Compound  Symmetry  Case  Theory  Result
ordered Cd0.5Zn0.5Cl2  -  2D sheet  DFT-HSE06  calculated band gap 5.72 eV
Li2TaSbO6  R3  -  DFT-PBEsol  lowest optical phonon at the zone centre (negative if imaginary) 168.6 cm⁻¹; mean electronic relative permittivity 4.634; long-wavelength refractive index (mean over directions) 2.153; birefringence (extraordinary less ordinary index) 0.052
Zr3Si3N8  P-6  -  DFT-PBEsol  mean electron mass 0.47 m_e
InAl2GaO6  R3  -  DFT-PBEsol  volume 9.8 Å³/atom